amorphous InGaZnO4 of low density (5.24 g/cm³), Zn atom (neighbours O at 1.94, 2.06 and 2.17 Å; H at 1.61 Å; nearest metal Zn at 2.89 Å; 1.61 Å from the defect) at an O vacancy holding two H (charge 0; as two H on metals; the missing O was bonded to 2 Ga and 2 Zn; nearest metals Ga at 1.8 Å, Zn at 2.1 Å, Ga at 2.7 Å, Zn at 2.7 Å and Zn at 3.6 Å) | HSE06 ΔSCF on r2SCAN geometries (remark: not checked against measurements; a learned potential made the glass; includes a lasting rearrangement of the glass) | core-level Zn 2p binding-energy shift (relative to its element's mean in the defect-free film) -0.38 eV